Simulation summary

According to HISS, monoclinic GaAlS₂Se (010) (Cm) (5.6 Å film) (remark: doubtful: the cells may differ in a second way, such as a distortion that only some of them made, so their differences needn't come from the stated change) has a CBM depth below vacuum of 3.8 eV.
At the MGGAC level, orthorhombic Ag₂ClBr (010) (Fmm2) (17.7 Å film) shows a CBM depth below vacuum of 4.1 eV.